We ran r²SCAN+rVV10 on a surface N atom (bonded to 2 H and Si, and to C of the adsorbate; donating an H bond to N; 0.1 Å above the adsorbate-free surface's top heavy atom) beside intact adsorbed CH2 on (0001) face of beta-Si3N4 bearing 6.0 NH2 and 6.0 NH species per square nanometre (coverage 0.67 per nm²) (remark: at best metastable, as a reacted form is lower) and found that its bond length N-H is 1.02 Å, its bond length N-Si is 1.82 Å, its bond length N-C (to the adsorbate) is 1.54 Å and its hydrogen-bond length from H to its acceptor (donated to N) is 2.11 Å.